First-principles data

DD-PBE0 on HSE06 geometries gives an oxygen self-interstitial in HfO$_2$ (space group No. 29) (charge -1, spin 1/2, about C1 symmetry) (remark: this charge is never the stable one; the electron may be partly the host's own) a spin population summed over all Hf atoms of -0.01 electrons and a spin population summed over all O atoms of 1.01 electrons.